| Crystal | Functional | Remark | Result |
|---|---|---|---|
| CoAl deposited on GaN(0001) | r²SCAN with HSE06 band edges | this method failed its lab check | electron barrier -0.35 eV; hole barrier 3.50 eV |
| cubic GaP(110) with a tetragonal CuGaSe<sub>2</sub>(110) overlayer | r²SCAN+rVV10 with HSE06 band edges | this method missed its lab check | conduction offset (film less substrate) -0.69 eV |